Computed values

Within HISS, interstitial O near the interface of amorphous Al2O3 on amorphous In3GaZn2O8 (7.3 Å into the amorphous In3GaZn2O8 from interface 2, bonded to 1 In + 1 O + 1 Zn at charge +2, bonded to 2 In + 2 Zn at charge -2) (remark: one site in one model; a metastable level in HSE06; the same calculation in HSE06 missed its lab check) is found to have a (+1/0) charge transition level above the a-In₃GaZn₂O₈ VBM of 1.55 eV and a (-1/-2) charge transition level above the a-In₃GaZn₂O₈ VBM of 1.98 eV.